Simulation summary

* Al8Ge (space group #139), neutral Al vacancy (V_Al) (next to 10 Al and 2 Ge), 27-atom cell, Ge-rich growth conditions: r²SCAN (remark: doubtful) formation energy 0.6 eV
* SnSi5 (space group #36), neutral Sn vacancy (V_Sn), 36-atom cell, Si-rich growth conditions: PET-OMat-S (machine-learned potential) formation energy 3.5 eV
* TaZrSe2Te2 (space group #164), neutral Ta antisite on the Te site (Ta_Te), 24 atoms per supercell, pure elements as reference: rVV10 formation energy 2.7 eV
* Cr5V3 (space group #229), neutral vanadium vacancy (Vac_V), 32-atom cell, Cr-rich growth conditions: MACE-MPA-0 (machine-learned potential) formation energy 3.6 eV
* AlGa5P4Sb2 (space group #25), neutral Ga vacancy (V_Ga) (site 2 of 3), 48 atoms per supercell, pure elements as reference: r2SCAN+D3(BJ) (remark: doubtful: it includes the strain energy of another functional's geometry) formation energy 2.9 eV
* NbWSiC3 (space group P3m1), neutral Si-on-W antisite, 24-atom cell, from the pure elements: MACE-MPA-0 (machine-learned potential) formation energy -0.4 eV
* Al4PtCo2Ru (space group #166), neutral Co vacancy (V_Co), 32 atoms per supercell, pure elements as reference: HSE06 (remark: doubtful: it includes the strain energy of another functional's geometry) formation energy 0.6 eV
* Zn2SnSiN4 (space group I-4), neutral Zn-on-Si antisite, 40-atom cell, from the pure elements: optB86b-vdW (remark: doubtful: it includes the strain energy of another functional's geometry) formation energy 6.1 eV
* Al4Co2TaTi (space group #25), neutral Co antisite on the Ta site (Co_Ta), 32 atoms per supercell, pure elements as reference: r²SCAN formation energy 0.1 eV
* AlAu2Y3Mg3 (space group #189), neutral Mg self-interstitial (Mg_i), 27 atoms per supercell, pure elements as reference: GGA-PBEsol formation energy 2.3 eV
* Al3RhMg3Si2 (space group #157), neutral Si antisite on the Mg site (Si_Mg), 54 atoms per supercell, pure elements as reference: GGA-PBEsol formation energy 0.7 eV
* Mo3TiZr2N6 (space group #149), neutral Ti antisite on the Mo site (Ti_Mo) (site 1 of 3), 36 atoms per supercell, pure elements as reference: LDA (remark: doubtful: it includes the strain energy of another functional's geometry) formation energy -2.1 eV
* HfY2N3 (space group #139), neutral Hf vacancy (V_Hf), 30 atoms per supercell, pure elements as reference: r²SCAN formation energy 2.9 eV
* Rb2AgAuH6 (space group I4/mmm), neutral Ag vacancy, 40-atom cell, from the pure elements: AM05 (remark: doubtful: it includes the strain energy of another functional's geometry) formation energy 1.4 eV
* BiInAuNi3 (space group #156), neutral Ni vacancy (V_Ni) (next to 3 Au, 3 Bi, 2 In and 6 Ni), 36 atoms per supercell, pure elements as reference: PET-OMat-S (machine-learned potential) formation energy -0.7 eV
* US2O9 (space group #2), neutral Cu interstitial (Cu_i), 24 atoms per supercell, pure elements as reference: GGA-PBEsol formation energy 1.0 eV
* ordered In0.6Ga0.4N (space group #44), neutral In antisite on the Ga site (In_Ga), 30 atoms per supercell, pure elements as reference: HSE06 (remark: doubtful: it includes the strain energy of another functional's geometry) formation energy 1.2 eV
* Ga7PSb6 (space group P1), neutral Sb vacancy (site 1 of 6), 28-atom cell, from the pure elements: r²SCAN formation energy 3.1 eV
* HfSTe (space group #11), neutral Cu interstitial (Cu_i), 24 atoms per supercell, pure elements as reference: r2SCAN+D3(BJ) formation energy 0.9 eV
* V2MnBaK2O8 (space group #164), neutral Ba antisite on the K site (Ba_K), 28 atoms per supercell, pure elements as reference: r2SCAN+rVV10 formation energy -1.0 eV
* Al3Au2RhZrHf2 (space group #38), neutral Hf antisite on the Au site (Hf_Au), 36 atoms per supercell, pure elements as reference: rev-vdW-DF2 (remark: doubtful: it includes the strain energy of another functional's geometry) formation energy 3.5 eV
* MgLa2YO (space group P4/mmm), neutral La-on-Mg antisite, 40-atom cell, from the pure elements: r²SCAN formation energy 0.8 eV
* SnRh2Y5 (space group #69), neutral Sn vacancy (V_Sn), 32 atoms per supercell, pure elements as reference: r²SCAN formation energy 2.8 eV
* Al3In3N5P (space group #8), neutral Al vacancy (V_Al) (site 2 of 3), 36 atoms per supercell, pure elements as reference: r2SCAN-L (remark: doubtful: it includes the strain energy of another functional's geometry) formation energy 5.1 eV
* ZnIr3Y2 (space group #166), neutral Ir vacancy (V_Ir), 24 atoms per supercell, pure elements as reference: GGA-PBEsol formation energy 2.2 eV
* half-Heusler SnPtMg, neutral Sn vacancy (V_Sn), 24 atoms per supercell, pure elements as reference: HSE06 (remark: doubtful: it includes the strain energy of another functional's geometry) formation energy 2.5 eV
* Ti7CN6 (space group #12), neutral N vacancy (V_N) (site 1 of 3), 42 atoms per supercell, pure elements as reference: GGA-PBEsol formation energy 2.8 eV
* AlZr6C4 (space group #11), neutral C vacancy (V_C) (site 1 of 2), 44 atoms per supercell, pure elements as reference: MACE-MPA-0 (machine-learned potential) formation energy 1.9 eV
* PtCs2H4 (space group #136), neutral Pt self-interstitial (Pt_i), 28 atoms per supercell, pure elements as reference: GGA-PBEsol formation energy 1.4 eV
* AuPt2La2 (space group #127), neutral La vacancy (V_La), 30 atoms per supercell, pure elements as reference: GGA-PBEsol formation energy 4.0 eV
* anatase-type tin dioxide, neutral O self-interstitial (O_i), 30-atom cell, Sn-rich growth conditions: LDA (remark: doubtful: it includes the strain energy of another functional's geometry) formation energy 4.5 eV
* HfSn2S3Se3, neutral S vacancy (next to 1 Hf and 2 Sn) in a sheet, 27-atom cell, from the pure elements: SevenNet-l3i5 (machine-learned potential) formation energy 1.0 eV